Computed values

| Crystal | Space group | Case | Theory | Result |
|---|---|---|---|---|
| alpha-LiAlO2 | R-3m | neutral H interstitial, 28-atom cell | HSE06@PBE | theoretical gap between filled and empty levels 3.357 eV; net spin moment of the cell 1 μB; largest spin moment on one atom 0.220 μB |
| AlIn5P4As2 | P3m1 | Si_As defect (next to 4 In), 1 out of 8 | HSE06+D3(BJ) | theoretical widest gap near the Fermi level 0.853 eV; theoretical gap between filled and empty levels 0.000 eV |
| hcp Zn | P6_3/mmc | Ni_Zn defect, 1 out of 36 | DFT-r2SCAN | density of states within about 0.4 eV of the Fermi level 0.192 states/eV per atom |
| SrCa3O4 | C2/m | (010) surface, 8.6 Å film | DFT-PBEsol | mean distance to the nearest neighbour 2.296 Å; distance between the film's outermost nuclei 6.984 Å; shortest distance between two atoms 2.237 Å |